First-principles data

At the r²SCAN+rVV10 level, a vacuum-separated HfO2 (011) slab containing 12 cation planes and constructed from the antipolar orthorhombic structure (space group Pbca) (indices in the a, b, c = 10.0, 5.2, 5.0 Å setting, adsorbate-free) (remark: not checked against measurements) shows a surface stress f along the 7.25 Å cell axis (f > 0 for tension) of 5.79 N/m, a surface stress component perpendicular to the 7.25 Å axis (positive in tension) of -0.73 N/m and a shear surface stress along the 7.25 Å cell edge (absolute value) of 1.75 N/m.